Simulation summary

Calculations on CuNiO2 (#152) with DFT-r2SCAN yield an E_f of -0.92 eV per atom.
Calculations on Na2CuTaSe4 (#111) with DFT-r2SCAN yield an E_f of -0.96 eV per atom.
With r²SCAN+rVV10, we obtain for Rb2Ac2ZnTe5 (C2/m) an E_f of -1.49 eV per atom.
Calculations on Sr2AlUO6 (#14) with DFT-r2SCAN yield an E_f of -3.42 eV per atom.